DFT results

HISS predicts that a two-dimensional (2D) nanosheet of PtSnHfS6 [P312, trigonal] (2 layers) has a calculated minimum direct band gap of 2.962 eV. r2SCAN+rVV10 gives Pb5Sn2Se7 [Immm] a calculated ε(lowest unoccupied) − ε(highest occupied) of 0.148 eV. PBE0-1/3 gives a neutral vacancy on the Br sublattice (VBr) in FrHClBr [Pm, monoclinic] (32-atom cell) a calculated largest spacing between adjacent energy levels near the Fermi level of 4.741 eV, a calculated ε(lowest unoccupied) − ε(highest occupied) of 4.741 eV, a total spin moment m_s of the cell of 1 μB and a maximum spin magnetic moment on a single atom of 0.306 μB. DFT-PBEsol gives Al2CuCo2 [I4/mmm, tetragonal] a length of lattice vector a of 2.822 Å and a length of lattice vector c of 14.88 Å. DFT (r2SCAN) predicts that Sn4Ru(110) surface [Ccce, orthorhombic] (5.5 Å film) has a density of states within about 0.2 eV of the Fermi energy of 0.586 states/eV per atom. DFT-PBEsol gives YTe2 [C2/m] a density of states within about 0.4 eV of the Fermi energy of 0.389 states/eV per atom. rMS-RPBEl gives Co2CaB2N(100) surface [I4/mmm, tetragonal] (6.9 Å film) a calculated band gap E_g of 0.0 eV. hybrid DFT (HSE06) gives Y substituting for Ti in baddeleyite-type TiO2 [P21/c] (1 in 8) a calculated ε(lowest unoccupied) − ε(highest occupied) of 0.000 eV. LAK predicts that Ga substituting for Pt in Pt2B [P63/mmc] (1 in 16) has a density of states within about 0.4 eV of the Fermi energy of 0.373 states/eV per atom. HISS predicts that BiSn2AuNi3 [P1, triclinic] has a volume of 18 Å³/atom. DFT (r2SCAN) gives a neutral vacancy on the P sublattice (VP) (site 2 of 3) in Al5GaP6 [P-4m2, tetragonal] (48-atom cell, from the pure elements) an E_form of 4.6 eV. DFT-PBEsol gives a neutral vacancy on the Zn sublattice (VZn) in Zn2Ca2SrSi2 [R-3m, rhombohedral] (28-atom cell, from the pure elements) an E_form of 1.5 eV. DFT (r2SCAN) predicts that SnLiAs(10-11) surface [R-3m, rhombohedral] (3.6 Å film) has a work function of 3.9 eV. hybrid DFT (HSE06) gives the (010) surface of IrIn3 [Pnma] (4.2 Å film) a work function of 3.9 eV. DFT (r2SCAN) gives a neutral Li self-interstitial (Li_i) in LiRbTeCl6 [P312, trigonal] (27-atom cell, from the pure elements) an E_form of -1.4 eV. SevenNet-0 (machine-learned potential) gives Ti3HfMg2O10 [Cm, monoclinic] a volume of 12 Å³/atom. HSE06@PBE gives ZnHgCdTe3(11-20) surface [P3m1, trigonal] (9.0 Å film) a calculated band gap E_g of 1.9 eV. SCAN0 gives a neutral vacancy on the Lu sublattice (VLu) in ZrScLuO5 [Cmc2_1, orthorhombic] (32-atom cell) (remark: doubtful) a calculated largest spacing between adjacent energy levels near the Fermi level of 3.169 eV. DFT (r2SCAN) predicts that an In dopant on a Ga site (InGa) in GaRhHfMg [F-43m, cubic] (1 in 8) has a length of lattice vector a of 6.467 Å, an average distance from the impurity site to the 8 nearest atoms of 2.861 Å and a change in cell volume per atom of 1.245 %. rVV10 predicts that a neutral Ge-on-Sn antisite (2-fold site) in Sn2Ge2STe3 [Pm] (32-atom cell, from the pure elements) has an E_form of 0.6 eV. DFT-PBEsol gives Re substituting for Co in B2 CoGa [Pm-3m] (1 in 16) a substitution energy of 1.4 eV. DFT (r2SCAN) predicts that a neutral Mg antisite on the Ca site (MgCa) in Au3Mg2Ca3 [P6_3/mcm, hexagonal] (32-atom cell, from the pure elements) has an E_form of 0.5 eV. DFT-PBEsol predicts that AlNiPtMg(110) surface [F-43m, cubic] (4.3 Å film) (remark: doubtful) has a density of states within about 0.2 eV of the Fermi energy of 0.556 states/eV per atom. DFT (r2SCAN) predicts that a neutral C vacancy in Mn4ZnGaC2 [P-6m2] (32-atom cell) has a density of states within about 0.4 eV of the Fermi energy of 0.400 states/eV per atom, a DOS spin polarization near E_F of -30.66 %, a total spin moment m_s of the cell of 42.1 μB and a maximum spin magnetic moment on a single atom of 3.039 μB.